DFT results

According to DFT-r2SCAN, BaPd2Ge2 in I4/mmm has an unscreened intraband plasma energy of 4.90 eV, a minimum unscreened plasma energy over polarizations of 3.87 eV, a lowest plasmon excitation energy of 11.79 eV, a negative of the ratio of the real to the imaginary part of the permittivity at 633 nm of 0.54, a fraction of incident sunlight absorbed by an opaque specimen of 42 % and a visible light transmission (VLT) through a 10 nm film of 39 %.

At the DFT-r2SCAN level, Y8C3OSe3 in R-3m shows an unscreened intraband plasma energy of 2.73 eV, a minimum unscreened plasma energy over polarizations of 2.07 eV, a lowest plasmon excitation energy of 13.33 eV, a fraction of incident sunlight absorbed by an opaque specimen of 65 %, a visible light transmission (VLT) through a 10 nm film of 45 % and a spectral extent of optical hyperbolicity of 0.00 eV.

According to DFT-r2SCAN, Ho4FeGa12 in Im-3m has an unscreened intraband plasma energy of 4.08 eV, a lowest plasmon excitation energy of 14.57 eV, a negative of the ratio of the real to the imaginary part of the permittivity at 633 nm of 0.17, a fraction of incident sunlight absorbed by an opaque specimen of 33 %, a visible light transmission (VLT) through a 10 nm film of 16 % and an avg. Im ε_inter for λ from 800 to 2500 nm of 54.

At the r²SCAN+rVV10 level, La6P5Se in C2/m shows an unscreened intraband plasma energy of 2.92 eV, a lowest plasmon excitation energy of 0.91 eV, a width of the transparency window above the plasmon of 0.46 eV, a fraction of incident sunlight absorbed by an opaque specimen of 68 %, a visible light transmission (VLT) through a 10 nm film of 49 % and a spectral extent of optical hyperbolicity of 0.00 eV.